Computed values

Within DFT (PBE), an As-on-S substitution (As(S)) (next to 1 Cd and 3 Hg) in ordered Cd0.5Hg0.5S (#156) (1 in 18) is found to have a unit cell dimension a of 4.222 Å, a lattice constant c of 6.925 Å, an average distance from the dopant site to its 4 nearest neighbors of 2.595 Å and a relative change in volume per atom of 0.585 %. Within revPBE, the (11-20) surface of NiPt (R-3m) (6.7 Å film) is found to have a density of states within about 0.2 eV of the Fermi energy of 1.603 states/eV per atom, a spin polarisation in the vicinity of the Fermi level of -65.88 % and a maximum atom-resolved spin moment of 0.902 Bohr magnetons. the hexagonal close-packed palladium (10-10) surface (9.4 Å film) was studied in r2SCAN meta-GGA (remark: doubtful: it includes the strain energy of another functional's geometry), where its surface energy σ equals 1.50 J/m2. Measurements on Pd (fcc, Fm-3m) find a mean surface energy of 2.1 J/m². A sheet of PtS2 (P-3m1) (1 layer) was studied in optB88-vdW, where its E_vac − E_VBM equals 6.34 eV.